Computed values

alpha-Ta2C (P-3m1, No. 164), at 6 GPa; DFT-LDA; density of states within about 0.2 eV of the Fermi energy: 0.241 states/eV per atom